Calculated properties

nitrided SiO2 on the (11-20) face of 4H-SiC, C atom (bonded to 1 C at 1.63 Å and 3 Si at 1.91 to 1.95 Å; bonded to the added C; 3.6 Å into the 4H-SiC from the interface) at C on Si's site (charge 0; 2.3 Å into the 4H-SiC from the interface) in a stack
functional: HSE06
remark: one small model of the interface
IAO partial charge on C in the ground state: -0.76 e